First-principles data

1. InGaZnO4 glass, one Kr atom, at the bottleneck of one simulation cell, centered 1.64 Å from the nearest atom of the unperturbed glass, shortest guest–host contact Kr···Zn 2.60 Å: r2SCAN+rVV10 (remark: a learned potential made the glass; bonds of the glass change; the gas only turns or shifts at the saddle; one of the path's saddles is unconfirmed, so the barrier may be too low; a lower path may be missing) hop length d over the migration barrier 0.7 angstrom, largest net host-atom displacement for the hop across the barrier 1.8 angstrom, single-hop migration barrier from the shallower site (coarser settings) 0.51 eV, diffusion barrier of that individual hop from its more stable site, with coarser settings 1.31 eV
2. La2Si2O7 glass, one Ne atom, at the bottleneck of one simulation cell, centered 1.87 Å from the nearest atom of the unperturbed glass, shortest guest–host contact Ne···O 2.37 Å: r2SCAN+rVV10 (remark: a learned potential made the glass; bonds of the glass change; the gas only turns or shifts at the saddle; the top is approximate, as no saddle converged) hop length d over the migration barrier 0.4 angstrom, largest net host-atom displacement for the hop across the barrier 0.5 angstrom, single-hop migration barrier from the shallower site (coarser settings) 0.00 eV, diffusion barrier of that individual hop from its more stable site, with coarser settings 0.10 eV
3. GeS2 glass, one Ne atom, at the bottleneck of one simulation cell, centered 2.39 Å from the nearest atom of the unperturbed glass, shortest guest–host contact Ne···S 2.75 Å: r2SCAN+rVV10 (remark: a learned potential made the glass; the barrier is only a lower bound for its path; the top is approximate, as no saddle converged) hop length d over the migration barrier 4.0 angstrom, largest net host-atom displacement for the hop across the barrier 0.4 angstrom, single-hop migration barrier from the shallower site (coarser settings) 0.01 eV, diffusion barrier of that individual hop from its more stable site, with coarser settings 0.29 eV
4. amorphous As2Se3, one Ar atom, at one cell's bottleneck, centred 1.73 Å from the nearest atom of the undisturbed glass, closest contact Ar to As 3.21 Å: r2SCAN+rVV10 (remark: a learned potential made the glass; the top is approximate, as no saddle converged) hop length d over the migration barrier 3.5 angstrom, largest net host-atom displacement for the hop across the barrier 2.0 angstrom, single-hop migration barrier from the shallower site (coarser settings) 0.28 eV, diffusion barrier of that individual hop from its more stable site, with coarser settings 0.47 eV
5. amorphous carbon-doped silicon oxide (SiCOH) with a methyl/Si molar ratio of one third (represented by Si30C10O55H30), one NH3 molecule, at the bottleneck in one periodic cell, closest contact 2.08 Å between H of the gas and H of the glass, opening centred 1.11 Å from the nearest atom of the undisturbed structure: r2SCAN+rVV10 (remark: the glass is a bond-switching model; a lower path may be missing; the top is approximate, as no saddle converged) hop length d over the migration barrier 2.5 angstrom, largest net host-atom displacement for the hop across the barrier 1.9 angstrom, single-hop migration barrier from the shallower site (coarser settings) 0.01 eV, diffusion barrier of that individual hop from its more stable site, with coarser settings 0.55 eV
6. ZrSiO4 glass, one N2 molecule, at one cell's bottleneck, in a ring of 1 Zr, 6 Si and 7 O atoms, centred 1.69 Å from the nearest atom of the undisturbed glass, closest contact N to O 2.46 Å: r2SCAN+rVV10 (remark: a learned potential made the glass) hop length d over the migration barrier 5.6 angstrom, largest net host-atom displacement for the hop across the barrier 1.0 angstrom, single-hop migration barrier from the shallower site (coarser settings) 0.43 eV, diffusion barrier of that individual hop from its more stable site, with coarser settings 2.01 eV
7. CaMgSi2O6 glass, one H2O molecule, at the bottleneck of one simulation cell, centered 1.93 Å from the nearest atom of the unperturbed glass, shortest guest–host contact H···O 1.53 Å: r2SCAN+rVV10 (remark: a learned potential made the glass; bonds of the glass change; for the intact gas, which may also react with the glass; a lower path may be missing) hop length d over the migration barrier 1.0 angstrom, largest net host-atom displacement for the hop across the barrier 2.0 angstrom, single-hop migration barrier from the shallower site (coarser settings) 0.15 eV, diffusion barrier of that individual hop from its more stable site, with coarser settings 0.58 eV
8. Y2O3 glass, one H2 molecule, at one cell's bottleneck, in a ring of 4 Y and 4 O atoms, centred 1.95 Å from the nearest atom of the undisturbed glass, closest contact H to O 1.77 Å: r2SCAN+rVV10 (remark: a learned potential made the glass; for the intact gas, which may also react with the glass) hop length d over the migration barrier 6.2 angstrom, largest net host-atom displacement for the hop across the barrier 0.2 angstrom, single-hop migration barrier from the shallower site (coarser settings) 0.55 eV, diffusion barrier of that individual hop from its more stable site, with coarser settings 0.62 eV
9. amorphous SnO2, one Ne atom, at one cell's bottleneck, in a ring of 5 Sn and 5 O atoms, centred 1.64 Å from the nearest atom of the undisturbed glass, closest contact Ne to O 2.19 Å: r2SCAN+rVV10 (remark: a learned potential made the glass) hop length d over the migration barrier 5.0 angstrom, largest net host-atom displacement for the hop across the barrier 0.3 angstrom, single-hop migration barrier from the shallower site (coarser settings) 0.82 eV, diffusion barrier of that individual hop from its more stable site, with coarser settings 2.12 eV
10. Y2Si2O7 glass, one H2 molecule, at one cell's bottleneck, in a ring of 3 Y, 3 Si and 6 O atoms, centred 1.97 Å from the nearest atom of the undisturbed glass, closest contact H to O 1.90 Å: r2SCAN+rVV10 (remark: a learned potential made the glass) hop length d over the migration barrier 2.7 angstrom, largest net host-atom displacement for the hop across the barrier 0.2 angstrom, single-hop migration barrier from the shallower site (coarser settings) 0.02 eV, diffusion barrier of that individual hop from its more stable site, with coarser settings 0.89 eV
11. Ga2O3 glass, one Ar atom, at one cell's bottleneck, in a ring of 5 Ga and 5 O atoms, centred 1.69 Å from the nearest atom of the undisturbed glass, closest contact Ar to O 2.38 Å: r2SCAN+rVV10 (remark: a learned potential made the glass; bonds of the glass change) hop length d over the migration barrier 3.5 angstrom, largest net host-atom displacement for the hop across the barrier 0.9 angstrom, single-hop migration barrier from the shallower site (coarser settings) 0.52 eV, diffusion barrier of that individual hop from its more stable site, with coarser settings 2.54 eV
12. amorphous MgSiO3, one N2 molecule, at one cell's bottleneck, in a ring of 3 Mg, 3 Si and 6 O atoms, centred 1.86 Å from the nearest atom of the undisturbed glass, closest contact N to O 2.41 Å: r2SCAN+rVV10 (remark: a learned potential made the glass; bonds of the glass change; one of the path's saddles is unconfirmed, so the barrier may be too low; a lower path may be missing) hop length d over the migration barrier 3.3 angstrom, largest net host-atom displacement for the hop across the barrier 2.3 angstrom, single-hop migration barrier from the shallower site (coarser settings) 0.60 eV, diffusion barrier of that individual hop from its more stable site, with coarser settings 2.07 eV
13. amorphous SiO2 of ordinary density, built by bond switching, one Cl2 molecule, at one cell's bottleneck, in a ring of 7 Si and 7 O atoms, centred 1.94 Å from the nearest atom of the undisturbed glass, closest contact Cl to O 2.66 Å: r2SCAN+rVV10 (remark: the glass is a bond-switching model) hop length d over the migration barrier 6.4 angstrom, largest net host-atom displacement for the hop across the barrier 0.2 angstrom, single-hop migration barrier from the shallower site (coarser settings) 1.72 eV, diffusion barrier of that individual hop from its more stable site, with coarser settings 2.03 eV
14. Zr2Al2O7 glass, one Kr atom, at the bottleneck of one simulation cell, centered 0.89 Å from the nearest atom of the unperturbed glass, shortest guest–host contact Kr···O 2.59 Å: r2SCAN+rVV10 (remark: a learned potential made the glass; bonds of the glass change; the gas only turns or shifts at the saddle; a lower path may be missing) hop length d over the migration barrier 0.2 angstrom, largest net host-atom displacement for the hop across the barrier 2.0 angstrom, single-hop migration barrier from the shallower site (coarser settings) 0.65 eV, diffusion barrier of that individual hop from its more stable site, with coarser settings 1.51 eV
15. TiSi2O6 glass, one Ne atom, at one cell's bottleneck, in a ring of 1 Ti, 7 Si and 8 O atoms, centred 1.75 Å from the nearest atom of the undisturbed glass, closest contact Ne to O 2.46 Å: r2SCAN+rVV10 (remark: a learned potential made the glass) hop length d over the migration barrier 6.2 angstrom, largest net host-atom displacement for the hop across the barrier 0.1 angstrom, single-hop migration barrier from the shallower site (coarser settings) 0.44 eV, diffusion barrier of that individual hop from its more stable site, with coarser settings 0.46 eV
16. borophosphosilicate glass (Si28B6P4O75, B:P:Si = 3:2:14), one N2 molecule, at one cell's bottleneck, in a ring of 5 Si, 3 B, 2 P and 10 O atoms, centred 1.99 Å from the nearest atom of the undisturbed glass, closest contact N to B 2.56 Å: r2SCAN+rVV10 (remark: the glass is a bond-switching model) hop length d over the migration barrier 4.4 angstrom, largest net host-atom displacement for the hop across the barrier 0.9 angstrom, single-hop migration barrier from the shallower site (coarser settings) 0.35 eV, diffusion barrier of that individual hop from its more stable site, with coarser settings 0.62 eV